We ran DFT (r2SCAN) on the recoil ejection of SiF from the surface of H-passivated Si(110) (one H per top-layer Si) after substitution of F for H at 7.2 nm⁻² (kick along the outward normal to the group SiF as a whole, which has 3 Si-Si bonds to the surface and whose Si lies 1.33 Å below the highest atom, 1.25 nm² cell at 0 K) (remark: Bader's method divides the host's own bonds unreliably) and found that its Bader charge on the kicked Si atom before the kick is 0.81 e and its pre-recoil average Bader net charge of the silicon atoms bonded to it is 0.54 e.

We ran DFT (r2SCAN) on the recoil ejection of SiHO from the surface of Si0.5Ge0.5(100)-(2×1), with one H on each dimer atom, then modified (added O: 1.6 per nm²) (kick along the outward normal to the group SiHO as a whole with ligands that it shared with its neighbours, which has 2 Si-Ge and 1 O-Si bonds to the surface and whose Si lies 1.36 Å below the highest atom, 1.22 nm² cell at 0 K) (remark: Bader's method divides the host's own bonds unreliably) and found that its Bader charge on the kicked Si atom before the kick is 1.71 e, its pre-recoil average Bader net charge of the germanium atoms bonded to it is 0.00 e and its pre-recoil average Bader net charge of the silicon atoms bonded to it is 1.84 e.